Ga2Al2As3Sb (Cmm2, orthorhombic), +2% uniaxial strain along [010] | DFT (PBEsol) | elastic strain energy: 2.856 meV/atom | tension-positive uniaxial stress: 1.871 GPa
barium carbonate (R3m, rhombohedral), +0.5% biaxial strain in the (0001) plane | MACE-MPA-0+D3(BJ) (machine-learned potential) | elastic strain energy: 0.257 meV/atom | average in-plane stress (σ_xx + σ_yy)/2 (tensile > 0): 0.530 GPa
Hg5SSeTe3 (R3m), +2% uniaxial strain along [0001] | DFT-LDA | elastic strain energy: 2.309 meV/atom | tension-positive uniaxial stress: 1.212 GPa
barium zirconate (I4/mcm, tetragonal), +3% shear strain between [110] and [001] | DFT-LDA | elastic strain energy: 3.138 meV/atom | tangential stress: 2.520 GPa
ZrNi2P2 (I4/mmm, tetragonal), +1% biaxial strain in the (100) plane, other dimensions held | CHGNet 0.3.0 (machine-learned potential) | elastic strain energy: 2.695 meV/atom | average in-plane stress (σ_xx + σ_yy)/2 (tensile > 0): 3.092 GPa
cubic copper nitride, +1.5% biaxial strain in the (001) plane | PET-OMat-S (machine-learned potential) | elastic strain energy: 5.150 meV/atom | average in-plane stress (σ_xx + σ_yy)/2 (tensile > 0): 3.833 GPa
LaBi2O4Br (P4/mmm, tetragonal), +0.8% uniaxial strain along [100] | PET-OMAD-S (machine-learned potential) | elastic strain energy: 0.626 meV/atom | tension-positive uniaxial stress: 1.321 GPa
KRb3Pd2H4 (Amm2, orthorhombic), -0.8% uniaxial strain along [010] | DFT (PBEsol) | elastic strain energy: 0.158 meV/atom | tension-positive uniaxial stress: -0.289 GPa